First-principles data

MgMn2C (space group P63/mmc) was studied in r2SCAN, where its average volume per atom equals 13 A^3/atom.